Computed values

decomposition of chemisorbed SiBr into bromine and silicon adatoms on Mo(110) pre-covered with 14.3 silicon atoms per nm², 1.12 nm² cell by RPBE//rev-vdW-DF2 (remark: the surface itself rearranges; the layer rearranges into a higher form than its reference, and a lower one may exist; a lower path, on which other bonds change too, may exist) -> reverse activation barrier from the separately adsorbed products 0.80 eV
N2* dissociation to 2 N* on Ru(0001) pre-covered with 11.8 O atoms/nm², 1.02 nm² cell by RPBE//rev-vdW-DF2 -> reverse activation barrier from the separately adsorbed products 2.65 eV, energy of the transition state relative to the gas-phase reactant 3.70 eV, energy of the transition state less that on the clean surface, both relative to the gas 2.18 eV